Computed values

Pt4Cu3Al3 (P3m1), neutral platinum monovacancy (next to 5 Al, 3 Cu and 3 Pt), 30 atoms per supercell | r²SCAN | average outward movement of the atoms coordinating the defect site: -0.019 Å | largest displacement of a host atom: 0.203 Å
Y2Rh3Si (R-3m), neutral rhodium-on-silicon antisite, 24 atoms per supercell | r²SCAN | average outward movement of the atoms coordinating the defect site: 0.105 Å | largest displacement of a host atom: 0.147 Å
Nb3Ni5Sb5 (C2), neutral nickel-on-antimony antisite (site 2 of 3), 26 atoms per supercell | r²SCAN | average outward movement of the atoms coordinating the defect site: -0.010 Å | largest displacement of a host atom: 0.126 Å
ScZr2Au6 (C2/m), neutral scandium-on-zirconium antisite, 27 atoms per supercell | r²SCAN | average outward movement of the atoms coordinating the defect site: -0.005 Å | largest displacement of a host atom: 0.014 Å
CaPb3 (Pm-3m), neutral calcium monovacancy, 32 atoms per supercell | r²SCAN | average outward movement of the atoms coordinating the defect site: -0.090 Å | largest displacement of a host atom: 0.090 Å
LaY3Pd12 (P4/mmm), neutral lanthanum-on-yttrium antisite (site 1 of 2), 32 atoms per supercell | r²SCAN | average outward movement of the atoms coordinating the defect site: 0.030 Å | largest displacement of a host atom: 0.047 Å
Li2SiO3 (Cmc2_1), neutral silicon monovacancy, 36 atoms per supercell | GGA-PBEsol | average outward movement of the atoms coordinating the defect site: -0.142 Å | largest displacement of a host atom: 0.778 Å
K2PdSe2 (Immm), neutral selenium monovacancy, 35 atoms per supercell | HSE | average outward movement of the atoms coordinating the defect site: -0.010 Å | largest displacement of a host atom: 0.101 Å